First-principles data

hexagonal delafossite CuScO2 was studied in r²SCAN, where its energy of formation equals -2.6 eV per atom. Bi2HgZnSr2Na2 (P-4m2) (superlattice, 2/2 stacking) was studied in r²SCAN, where its hole mass (harmonic mean over directions) equals 0.244 m_e.